tetragonal CoTh₂C₂ (I4/mmm, no. 139) was studied in r²SCAN+rVV10, where its lead of parallel spins over the best other order equals -26 meV per magnetic atom.

Within HSEsol, tetragonal Cs₂SbBrCl₅ (I4₁/amd, no. 141) is found to have a theoretical band gap of 0.7 eV.

Within r²SCANh, hexagonal Be₂SiC₂ (P6₃mc, no. 186) is found to have a volume of 8 Å³ per atom.

orthorhombic WPdO₄ (Cmmm, no. 65) was studied in r²SCANh, where its energy of formation equals -1.5 eV per atom.

Within r2SCAN meta-GGA, monoclinic NiBaTe₃ (P2₁/m, no. 11) is found to have a volume of 32 Å³ per atom.

Within r²SCAN+rVV10, monoclinic CdOI₂ (Pc, no. 7) is found to have a density of 5.61 g/cm³, an energy above competing phases of 21 meV/atom and a cohesive energy of 2.44 eV/atom.

Within r²SCAN+rVV10, Tl2TeO6 (P2/c) is found to have a bulk modulus of 126 GPa.

Within r2SCAN meta-GGA, orthorhombic TcTaK₂O₅F (Cmmm, no. 65) is found to have a shear modulus of 101 GPa and a Young's modulus of 251 GPa.

Within r²SCAN+DMFT at 600 K with a fixed double counting, tetragonal Pd₂₁V₄ (I4/m, no. 87) (double counting: fixed, bands: r2scan, kelvin: 600) is found to have a magnetic ions' share of the states at the poorer edge of the gap by DMFT, taken as 0 if there is no gap or a wide band sets it of 0.00 %.

Within r2SCAN meta-GGA, orthorhombic Fe₂HfLa (Pmm2, no. 25) (remark: the magnetic order is undecided) is found to have a net moment of 0.0 μB per atom.

Within r²SCAN+rVV10, triclinic PtBiS₃ (P1̄, no. 2) is found to have a volume of 21 Å³ per atom.

Within r2SCAN meta-GGA, triclinic GaBa₂O₃ (P1, no. 1) is found to have a density of 5.42 g/cm³, an energy above competing phases of 75 meV/atom and a cohesive energy of 5.04 eV/atom.

trigonal Na₄K₂PI₃(011̄2) (P3̄m1, no. 164) was studied in r2SCAN meta-GGA, where its ionization potential equals 2.7 eV.

tetragonal Al₂TeO₆ (P4₂/mnm, no. 136) was studied in HSE06 hybrid DFT, where its theoretical band gap equals 4.4 eV.

Zr2SiN4 (Cmmm) was studied in r2SCAN meta-GGA, where its energy of formation equals -1.5 eV per atom.

monoclinic MnCeCl₆ (P2/c, no. 13) was studied in r²SCAN+U, where its bulk modulus equals 19 GPa.

tetragonal MoCoNiS₄ (I4̄2d, no. 122) was studied in r²SCAN+rVV10, where its volume equals 16 Å³ per atom.

orthorhombic TaRuHfO₇ (Pna2₁, no. 33) was studied in r²SCAN+rVV10, where its volume equals 12 Å³ per atom.

Within r2SCAN meta-GGA, MnAl2B6 (R-3m) is found to have a net moment of 0.0 μB per atom.

Within HSE06+D3, monoclinic CuAg₃TeS (P2₁, no. 4) is found to have a net moment of 0.0 μB per atom.

Ba5CuC2O2 (C2/m) was studied in r2SCAN meta-GGA, where its energy of formation equals -1.1 eV per atom.

Within r2SCAN meta-GGA, rhombohedral Mo₆TiSe₂S₆ (R3̄, no. 148) is found to have a density of 5.93 g/cm³, an energy above competing phases of 92 meV/atom, a cohesive energy of 4.86 eV/atom and a states at Fermi level of 0.27 per eV per atom.

rhombohedral Ti₄Si (R3̄m, no. 166) (no spin) was studied in r2SCAN meta-GGA, where its volume equals 16 Å³ per atom.

orthorhombic Au₂ZrAsP (Pmmn, no. 59) was studied in r²SCAN+rVV10, where its volume equals 18 Å³ per atom.